Computed values

PBEsol on HSE06 geometries gives a vacancy of O in wurtzite ZnO (P63mc) (charge +1, spin 1/2, about C3v symmetry) (remark: this charge is never the stable one) a net unpaired spin on all oxygen atoms combined of 0.43 electrons and a net unpaired spin on all zinc atoms combined of 0.57 electrons.
DD-PBE0 on HSE06 geometries gives an O self-interstitial in monoclinic zirconium(IV) oxide (q = -1, S = 1/2, approximately C1 symmetry) (remark: this charge is never the stable one) a net unpaired spin on all oxygen atoms combined of 1.04 electrons and a net unpaired spin on all zirconium atoms combined of -0.04 electrons.
r2SCAN on HSE06 geometries predicts that an Y atom occupying a Si lattice site in α-quartz silicon(IV) oxide (q = 0, S = 1/2, approximately C1 symmetry) has a net unpaired spin on all oxygen atoms combined of 1.01 electrons, a net unpaired spin on all silicon atoms combined of -0.01 electrons and a net unpaired spin on all yttrium atoms combined of -0.01 electrons.
DD-PBE0 on HSE06 geometries gives a vacancy on the Si sublattice in zircon-type ZrSiO4 (q = -3, S = 1/2, approximate Cs symmetry) (remark: this charge is never the stable one) a net unpaired spin on all oxygen atoms combined of 1.00 electrons, a net unpaired spin on all silicon atoms combined of 0.01 electrons and a net unpaired spin on all zirconium atoms combined of -0.01 electrons.
PBEsol on HSE06 geometries predicts that a vacancy on the Ti sublattice in rutile titanium(IV) oxide (q = -1, S = 1/2, approximately C1 symmetry) (remark: this charge is never the stable one; the state is in doubt) has a net unpaired spin on all oxygen atoms combined of 0.99 electrons and a net unpaired spin on all titanium atoms combined of 0.01 electrons.
r2SCAN on HSE06 geometries gives a vacancy of Ti in tetragonal SrTiO3 (I4/mcm) (charge -3, spin 1/2, about C1 symmetry) (remark: this charge is never the stable one; some of the distortion may be the host's own) a net unpaired spin on all oxygen atoms combined of 1.05 electrons, a net unpaired spin on all strontium atoms combined of -0.01 electrons and a net unpaired spin on all titanium atoms combined of -0.04 electrons.
DD-PBE0 on HSE06 geometries predicts that a vacancy of Y in cubic Y2O3 (Ia-3) (charge +2, spin 3/2, on the Y site with 6 O at a mean 2.28 Å, about C2 symmetry) (remark: the state is in doubt; the ground state is unsure) has a net unpaired spin on all oxygen atoms combined of 3.03 electrons and a net unpaired spin on all yttrium atoms combined of -0.03 electrons.